Compound; System; Method; Remark; Binding energy E_b of the gallium 2p3/2 level with respect to the vacuum level of the surface without adsorbates (calibrated to one measured line) [eV]
bare amorphous InGaZnO4; "surface Ga atom (bonded to 3 O, and to F of the adsorbate; 1.6 Å below the adsorbate-free surface's top heavy atom) beside reacted F2 (split into F (on Ga and Zn) and F (on Zn)), coverage 0.86 per nm²"; r2SCAN ΔSCF on r2SCAN+rVV10 geometries; "its lab check passed, but had no case like this; one small patch, and a learned potential made the glass; its calibration, in a metal, may not carry over; other products may be lower"; 1123.03